DFT results

- GaPt6Ta in #123: HSE B_0 255 GPa
- AgCS3 in #167: MACE-MPA-0 (machine-learned potential) (remark: doubtful: it relaxed to a cell whose proportions differ from the given one's by over 8%) B_0 44 GPa
- kesterite copper zinc silicon sulfide in #82: HSE B_0 79 GPa
- CuYC in #131: HSE B_0 120 GPa
- InGe2Te3 in #71: GGA-PBEsol B_0 51 GPa
- Ni2LaCaSi4 in #38: GGA-PBEsol B_0 110 GPa
- B2PSb in #122, on the lattice of B2PAs: PET-MAD-S 1.6 (machine-learned potential) B_0 235 GPa
- HfV5 in P2/m, on the lattice of TiV5: GGA-PBEsol B_0 205 GPa